{"formula": "wurtzite AlN", "sg": "P63mc", "case": "(Zr_Al + Ti_Al) complex, charge +1, spin 1/2, about Cs symmetry, nucleus: N with 2 Al at 1.87 Å, 1 Zr at 2.03 Å and 1 Ti at 2.07 Å, 2.07 Å from the atom with the most spin", "xc": "PBEsol on HSE06 geometries", "isotropic ¹⁴N hyperfine coupling a [MHz]": -3.70, "axial ¹⁴N hyperfine coupling b (A∥ = a + 2b) [MHz]": 1.83, "quadrupole coupling eQVzz/h of ¹⁴N [MHz]": -1.05, "net spin on the atom (in its Voronoi cell) [electrons]": 0.053}